Simulation summary

Q: What does r²SCAN give for a neutral Zr_Pt center in Zr3Ti2Pt3 [P63/mcm] (supercell of 32 atoms)?
A: The DOS near EF (about ±0.4 eV) is 0.902 states/eV per atom.

Task: estimate the r²SCAN result for BaCaMg [I4mm].
Answer: DOS near EF (about ±0.4 eV) 1.032 states/eV per atom

Q: What does HSE give for a neutral H_i center in PtAgBi2O6 [R3] (30-atom supercell, referenced to the pure elements) (remark: doubtful: it includes the strain energy of another functional's geometry)?
A: The formation energy E_f is -1.33 eV.

Q: What does HSE give for the (010) surface of BaAu2SnS4 [I222] (7.7 Å film)?
A: The E_vac − E_VBM is 6.77 eV.